Q: What does DFT-PBE give for S_C (site 1 of 4) in ordered Hf0.875Zr0.125C (P4/mmm, #123) (6.25% S)?
A: The electronic DOS in a window of about ±0.4 eV centered on the Fermi energy is 0.167 states/eV per atom.